Simulation summary

bare Cu(111) surface relative to amorphous TiO2 with 4.1 OH nm⁻², initial uptake of HfI4 with no inhibitor, p_precursor = 10 Pa / transition-state theory on rev-vdW-DF2//r²SCAN+rVV10 (no better than guessing on published processes) (remark: this method missed its lab check on sticking probabilities; first steps on ideal surfaces, not a film's selectivity; one patch of a glass that a learned potential made; this approach missed its lab check on selectivity; uptake on Cu(111) may be too high; uptake on TiO2 may be too high) / log10 of the relative uptake rate on Cu(111) versus TiO2 at 150 °C 0.0 / log10 of the relative uptake rate on Cu(111) versus TiO2 at 250 °C 0.0 / log10 of the relative uptake rate on Cu(111) versus TiO2 at 350 °C -0.9